Q: What does r2SCAN give for a Ga atom (bonded to 4 O; 3.32 Å from the defect) at an O vacancy (charge 0; the missing O was bonded to 2 In and 1 Ga; nearest metals Ga at 1.2 Å, In at 1.8 Å, In at 2.6 Å, Ga at 3.3 Å and Zn at 3.6 Å) in amorphous InGaZnO$_{4}$ with a low mass density of 5.53 g cm⁻³ (remark: such values missed their lab check; a learned potential made the glass)?
A: The ⁷¹Ga quadrupolar coupling constant C_Q is 11.8 MHz and the EFG tensor asymmetry is 0.21.

Q: What does HSE06 give for a H interstitial next to an As atom occupying a Si lattice site in α-quartz silicon(IV) oxide (charge +1, spin 1/2, about C1 symmetry, nucleus: O with 1 Si at 1.65 Å and 1 As at 1.72 Å, 1.72 Å from the atom with the most spin) (remark: this charge is never the stable one)?
A: The smallest-magnitude principal value of the ¹⁷O hyperfine tensor is -38.5 MHz, the intermediate-magnitude principal value of the ¹⁷O hyperfine tensor is -38.8 MHz, the principal component of A(¹⁷O) with the largest absolute value is -62.4 MHz and the core-polarization contribution to the ¹⁷O isotropic hyperfine coupling constant is 4.69 MHz.

Task: estimate the transition-state theory on optB88-vdW//r2SCAN+rVV10 result for the reaction [C4H9S]* + Hf(OiPr)4 → OiPr* + [C4H9S]Hf(OiPr)3 (Hf(OiPr)4 = tetraisopropoxohafnium) at a full inhibitor layer of butanethiol (bound by BuSH → C4H9S* + ½ H2; 6.1 per nm²), less one molecule per cell, on bare Cu(111) slab (supercell area 1.48 nm², p$_{gas}$ = 10 Pa) (remark: not checked against measurements; a higher saddle may lie on the way; a surface atom is drawn up, over an unknown barrier; an inhibitor lifts off the surface, over an unknown barrier; from a constrained structure, not a true saddle; the separated products may be too high; the true top may be higher; with estimated vibrations).
Answer: log10 of the site-normalised net rate (s⁻¹) at 150 °C, parallel reactions not considered -20.4, log10 of the site-normalised net rate (s⁻¹) at 250 °C, parallel reactions not considered -17.3 and log10 of the site-normalised net rate (s⁻¹) at 350 °C, parallel reactions not considered -15.1

Task: estimate the rev-vdW-DF2 result for ring-C5 adsorbed on Mo(110) (ring-C5: a ring of bare carbon atoms).
Answer: minimum bond length from adsorbed-species carbon to surface molybdenum 2.15 Å and longest intra-adsorbate C-C bond length 1.52 Å